DFT results

α-Al₂O₃(0001) bearing 15.3 bridging OH per nm² (hydroxylated), reaction O-H* + InMe2(dmp) → O-InMe(dmp)* + CH4 (first ligand exchange; dmp = 3-dimethylaminopropyl), computational cell spanning 1.37 nm^2 by HSE06-D3(BJ)//r2SCAN+rVV10 (remark: not checked against measurements) -> reaction energy (from the separated reactants to the separated products) -1.39 eV, reaction energy (from the separated reactants to the separated products, at the best site found) -1.46 eV, reaction energy (from the separated reactants to the adsorbed products, before desorption) -1.64 eV, desorption energy of the gaseous product 0.25 eV
amorphous InGaZnO_x (In/Ga/Zn molar ratio 4/2/3), Ga atom (with a share of the trapped electrons; neighbours O at 1.90, 1.93 and 2.04 Å; nearest metal Zn at 2.60 Å; 1.69 Å from the defect) at an O vacancy (charge 0; the missing O was bonded to 1 In, 1 Ga and 1 Zn; nearest metals Ga at 1.7 Å, Zn at 1.9 Å, In at 2.4 Å, Zn at 3.0 Å and Zn at 3.5 Å) by HSE06 on r2SCAN geometries (remark: such values missed their lab check; a learned potential made the glass; the sign means little, as η is near 1) -> quadrupole coupling C_Q of ⁷¹Ga -27.1 MHz, field-gradient asymmetry η 0.94
dried amorphous SiO2, with strained, exposed Si and 1.4 free OH per nm², reaction O-H* + Si2Cl6 → O-Si(SiCl3)Cl2* + HCl (first ligand exchange; SiCl3 = trichlorosilyl), 1.45 nm² cell by HSE06-D3(BJ)//r2SCAN+rVV10 (remark: r2SCAN+rVV10 missed its lab check on barriers; one patch of a glass that a learned potential made) -> transition-state energy (relative to the separated reactants) 0.02 eV, reverse barrier (from the adsorbed products) 0.66 eV
reaction Ru(CO)4* → Ru(CO)3* + CO* on Ru/Si-terminated CsCl-type RuSi(110) precovered with 4.1 CO per nm², periodic surface cell of 0.97 square nanometres by harmonic transition-state theory on optB88-vdW//rev-vdW-DF2 (remark: the same calculation in rev-vdW-DF2 missed its lab check on clean surfaces' barriers; it may split as it lands; the barrier may be too high, as the path starts above the reactants' lowest state; the saddle has no imaginary mode on a rigid slab; may be too fast, as any rise to the separated fragments isn't counted) -> log10 of the forward rate constant in s⁻¹ (200 °C) 9.3, log10 of the forward rate constant in s⁻¹ (300 °C) 9.8, log10 of the forward rate constant in s⁻¹ (400 °C) 10.2